Computed values

* GeSSe, freestanding sheet: DFT-HSE06 theoretical maximum bandgap in the neighbourhood of the Fermi energy 1.477 eV, theoretical E_gap (HOMO-LUMO) 1.477 eV
* magnesium vanadium oxide (MgVO₃) (Cmcm, No. 63): DFT (LDA) maximum site-projected spin moment 0.968 Bohr magnetons
* intermetallic Mg₄La₂AuAg (110) surface (Amm2, No. 38), 8.0 Å thick film: DFT-r2SCAN surface energy 1.1 J m⁻²
* La3Y5S8 (R-3m), neutral S vacancy (next to 2 La and 4 Y), 32-atom cell: DFT-r2SCAN average outward movement of the atoms coordinating the defect site 0.030 Å, greatest distance moved by any host atom 0.103 Å
* MnB (Cmcm), (100) surface, 7.3 Å film: PBEsol+DMFT theoretical band gap E_g 0.0 eV [measured: bulk MnB (Pnma): band gap = 0 eV (a metal, no gap)]
* intermetallic AgIn₆Au₅Sn₃ (P1, No. 1): DFT-r2SCAN density of states N(E) averaged over approximately E_F ± 0.4 eV 0.323 states/eV per atom
* scandium aluminum nitride (ScAl₅N₆) (P3m1, No. 156), Si dopant on an Al site (Si_Al) (site 1 of 5), 1 of 20 replaced: SevenNet-l3i5 (machine-learned potential) energy of substitution 0.6 eV
* intermetallic Mg₂Pt₃Ga₂ (R3̄m, No. 166), In dopant on a Ga site (In_Ga), 1 of 14 replaced: TM (remark: doubtful: it includes the strain energy of another functional's geometry) energy of substitution 0.6 eV
* Hg₄SSeTe₂ (I4̄2m, No. 121): DFT-r2SCAN a-axis lattice constant 6.329 Å, c 12.58 Å
* ScZr3In3 (P63/m), (0001) surface, 7.3 Å film: DFT-HSE06 vacuum work function 4.1 eV
* Zr2Sn (I4/mcm), (101) surface, 10.9 Å film: HISS (remark: doubtful: it includes the strain energy of another functional's geometry) surface energy 1.7 J m⁻²
* Ru4FeIr4 (I4/mmm), (100) surface, 8.0 Å film: DFT-PBEsol theoretical band gap E_g 0.0 eV
* gallium tin iodide (Ga₂SnI₆) (R3, No. 146), freestanding sheet, 1L: HISS theoretical direct gap E_g,dir 3.439 eV, reciprocal of the direction-averaged inverse hole effective mass 2.188 m₀
* ordered AlP₀.₂Sb₀.₈ (I4̄, No. 82): DFT-r2SCAN (remark: doubtful) average electron effective mass 0.34 m₀
* ScAl2Te4 (Imma): PET-MAD-S 1.6 (machine-learned potential) Θ_D (elastic) 228.0 K
* BiNbO4 (P-1), Be substituting for Bi (6-fold site), 1 in 4: DFT (LDA) (remark: doubtful: it includes the strain energy of another functional's geometry) energy of substitution -0.2 eV